DFT results

amorphous SiO$_{2}$ with 4.1 OH/nm², MoCl5 adsorbed on a full inhibitor layer of pivalic acid (bound by tBuCOOH + OH* → C5H9O2* + H2O; 2.8 per nm²), 1.45 nm² cell, gas at 10 Pa / transition-state theory on optB88-vdW//r2SCAN+rVV10 (remark: not checked against measurements; one patch of a glass that a learned potential made; the slab has a lower form; with estimated vibrations) / log10 θ$_{mol}$,eq (fractional, non-reactive) at 400 °C: -5.6
clean Mo(110) surface, butylamine adsorbed, 1.12 nm² cell, gas at 10 Pa / transition-state theory on rev-vdW-DF2//r2SCAN+rVV10 (remark: this method missed its lab check on desorption) / log10 θ$_{mol}$,eq (fractional, non-reactive) at 250 °C: -0.2
clean W(110) surface, HfCl4 adsorbed on a full inhibitor layer of HCOOH (bound by HCOOH → CHO2* + ½ H2; 7.4 per nm²), 1.48 nm² cell, gas at 10 Pa / transition-state theory on optB88-vdW//r2SCAN+rVV10 (remark: not checked against measurements; with estimated vibrations) / log10 θ$_{mol}$,eq (fractional, non-reactive) at 250 °C: -0.1
clean Ru(0001) surface, bis(ethylcyclopentadienyl)ruthenium adsorbed on a full inhibitor layer of CF3COOH (bound by CF3COOH → C2O2F3* + ½ H2; 6.3 per nm²), 1.57 nm² cell, gas at 10 Pa / transition-state theory on rev-vdW-DF2//r2SCAN+rVV10 (remark: not checked against measurements; with estimated vibrations) / log10 θ$_{mol}$,eq (fractional, non-reactive) at 250 °C: -8.2
amorphous Al$_{2}$O$_{3}$ with 7.2 OH/nm², MoO2Cl2 adsorbed on a full inhibitor layer of methanesulfonic acid (bound by MeSO3H + OH* → CH3SO3* + H2O; 3.6 per nm²), 1.11 nm² cell, gas at 10 Pa / transition-state theory on optB88-vdW//r2SCAN+rVV10 (remark: not checked against measurements; one patch of a glass that a learned potential made; the slab has a lower form; with estimated vibrations) / log10 θ$_{mol}$,eq (fractional, non-reactive) at 400 °C: -7.3
amorphous Si$_{3}$N$_{4}$ film surface with NH$_{2}$ and NH site densities of 4.3 and 4.3 nm⁻², respectively, TaCl5 adsorbed, 1.16 nm² cell, gas at 10 Pa / transition-state theory on r2SCAN+rVV10 (remark: not checked against measurements; includes a surface proton's move; one patch of a glass that a learned potential made; the slab has a lower form) / log10 θ$_{mol}$,eq (fractional, non-reactive) at 250 °C: 0.0
clean TiN(100), bis(ethylcyclopentadienyl)ruthenium adsorbed on a full inhibitor layer of 3-hexyne (bound by hexyne → C6H9* + ½ H2; 2.8 per nm²), 1.78 nm² cell, gas at 10 Pa / transition-state theory on r2SCAN+rVV10 (remark: not checked against measurements; its electronic state is in doubt; with estimated vibrations) / log10 θ$_{mol}$,eq (fractional, non-reactive) at 250 °C: -7.9
hydroxylated m-ZrO$_{2}$(-111) with 4.5 bridging OH/nm², trichloro(cyclopentadienyl)hafnium adsorbed, 1.33 nm² cell, gas at 10 Pa / transition-state theory on r2SCAN+rVV10 (remark: not checked against measurements; includes a rearrangement of the surface) / log10 θ$_{mol}$,eq (fractional, non-reactive) at 250 °C: 0.0
clean Cu(111) surface, bis(ethylcyclopentadienyl)ruthenium adsorbed on a full inhibitor layer of ethanol (bound by EtOH → C2H5O* + ½ H2; 4.7 per nm²), less one molecule per cell,, 1.48 nm² cell, gas at 10 Pa / transition-state theory on optB88-vdW//r2SCAN+rVV10 (remark: not checked against measurements; with estimated vibrations) / log10 θ$_{mol}$,eq (fractional, non-reactive) at 250 °C: -6.2
amorphous HfO2 with 6.7 OH per nm², MoO2Cl2 adsorbed on a full inhibitor layer of acetylacetone (enol) (bound by Hacac + OH* → C5H7O2* + H2O; 3.3 per nm²), less one molecule per cell,, 1.19 nm² cell, gas at 10 Pa / transition-state theory on rev-vdW-DF2//r2SCAN+rVV10 (remark: not checked against measurements; one patch of a glass that a learned potential made; with estimated vibrations) / log10 θ$_{mol}$,eq (fractional, non-reactive) at 400 °C: -7.2
amorphous Ta$_{2}$O$_{5}$ with 4.7 OH/nm², tetrakis(dimethylamido)hafnium adsorbed on a full inhibitor layer of butanethiol (bound by BuSH + OH* → C4H9S* + H2O; 3.1 per nm²), less one molecule per cell,, 1.27 nm² cell, gas at 10 Pa / transition-state theory on HSE06-D3(BJ)//r2SCAN+rVV10 (remark: not checked against measurements; one patch of a glass that a learned potential made; the slab has a lower form; with estimated vibrations) / log10 θ$_{mol}$,eq (fractional, non-reactive) at 250 °C: -6.5